Simulation summary

We ran r2SCAN on a Si substitutional on Hf complexed with a Zr substitutional on Hf in baddeleyite-type hafnium oxide (q = 0) and found that its O Bader charge (one atom, 3.0 Å from the defect center) is -1.31 e, its Bader charge of one O atom 3.1 Å from the defect center (lower value of the 2 types at that distance) is -1.36 e, its partial charge q from Bader analysis of one O atom 3.1 Å away from the defect center, the higher in signed value of 2 types there is -1.29 e, its Hf Bader charge (one atom, 3.1 Å from the defect center) is 2.66 e, its O Bader charge (one atom, 3.2 Å from the defect center) is -1.35 e and its O Bader charge (one atom, 3.3 Å from the defect center) is -1.50 e. When Ga on Al's site next to Ge on Al's site in alpha-Al2O3 (R-3c) (charge +1, atom: O with 2 Al at 1.87 to 1.89 Å, 1 Ge at 1.95 Å and 1 Ga at 2.10 Å, 2.0 Å from the defect) is calculated with r2SCAN, the ground-state Bader charge of O is -1.51 e and the O Bader charge variation ΔQ with respect to the perfect lattice is 0.17 e. We ran r2SCAN on r2SCAN+rVV10 geometries on a surface O atom (bonded to Si, and to Al of the adsorbate; 0.3 Å below the adsorbate-free surface's top heavy atom) beside the adsorbed product of the step O-AlEt2* + O3 → O-AlEt(OOOEt)* (earlier: AlEt3 monomer binds at O-H and loses Et as C2H6) on α-cristobalite SiO2(101) with 4.9 single silanols per nm² (coverage 0.61 per nm²) (remark: the product may have lower forms) and found that its Bader charge on O in the ground state is -1.62 e and its atoms-in-molecules (AIM) charge on O with the core vacancy present and its charge counted is -0.89 e. When a surface O atom (bonded to Ti, and to Ti of the adsorbate; accepting an H bond from O; 0.1 Å above the adsorbate-free surface's top heavy atom) beside the adsorbed product of the step O-H* + Ti(C5Me5)(OMe)3 → O-Ti(C5Me5)(OMe)2* + MeOH on hydroxylated anatase TiO2(001) surface (4.7 terminal OH/nm²) (adsorbed at a surface density of 0.78 × 10¹⁴ per cm²) is calculated with r2SCAN on r2SCAN+rVV10 geometries (remark: the real surface's full reconstruction is left out; the product may have lower forms), the Bader charge on O in the ground state is -1.14 e and the atoms-in-molecules (AIM) charge on O with the core vacancy present and its charge counted is -0.73 e. We ran r2SCAN on a Hf substitutional on Zr complexed with a Mg substitutional on Zr in monoclinic zirconia (P21/c) (q = -2) and found that its avg. Bader charge (2 O sites, 1.4 Å from defect center) is -1.37 e, its O Bader charge (one atom, 2.4 Å from the defect center) is -1.32 e, its O Bader charge (one atom, 2.5 Å from the defect center) is -1.30 e, its avg. Bader charge (2 O sites, 2.9 Å from defect center) is -1.37 e, its O Bader charge (one atom, 3.0 Å from the defect center) is -1.36 e and its O Bader charge (one atom, 3.2 Å from the defect center) is -1.35 e. We ran r2SCAN on r2SCAN+rVV10 geometries on an O atom (bonded to C) of intact adsorbed CO on bare (100)-oriented germanium surface with asymmetric dimers in a primitive (2×2) pattern (adsorbed at a surface density of 0.78 × 10¹⁴ per cm²) (remark: less sure, as electrons probably drifted into a level that the hole pulls down) and found that its atoms-in-molecules (AIM) charge on O with the core vacancy present and its charge counted is -0.69 e and its screening electrons gained by the adsorbate with the core hole (Bader count, which overstates charge transfer) is 0.89. When a Na substitutional on Sn in alpha-tin monoxide (q = -1) is calculated with r2SCAN, the avg. Bader charge (4 O sites, 2.3 Å from defect center) is -1.33 e, the avg. Bader charge (4 Sn sites, 3.4 Å from defect center) is 1.32 e, the avg. Bader charge (4 Sn sites, 3.8 Å from defect center) is 1.31 e and the avg. Bader charge (3 Sn sites, 3.9 Å from defect center) is 1.30 e. When a surface O atom (bonded to Ru, and to Si of the adsorbate; 0.8 Å above the adsorbate-free surface's top heavy atom) beside reacted SiH3(NEt2) (split into C4H11NSi (on O and Ru) and 2 × H (on Ru)) on Ru(0001) surface with a 1/4 ML p(2×2) oxygen adlayer in hcp hollow sites (adsorbed at a surface density of 0.99 × 10¹⁴ per cm²) is calculated with r2SCAN on r2SCAN+rVV10 geometries (remark: other products may be lower), the Bader charge on O in the ground state is -1.32 e and the atoms-in-molecules (AIM) charge on O with the core vacancy present and its charge counted is -0.85 e.